First-principles data

According to r²SCAN, the (100) LaRhGe$_{3}$ surface in I4mm has an E$_{surf}$ of 1.03 J/m².

At the r²SCAN level, Ca2SiO4 in Pna21 shows a density of 3.32 g/cm^3 and a cohesive energy per atom of 6.20 eV/atom. In the lab, Ca2SiO4 (α') shows a density of 3.31 g/cm³.

At the r²SCAN level, the (331) surface of CaPdSb in F-43m shows an E$_{surf}$ of 0.83 J/m².

According to HSE, double perovskite Cs2NaScCl6 in Fm-3m has a computed band-gap energy of 5.54 eV.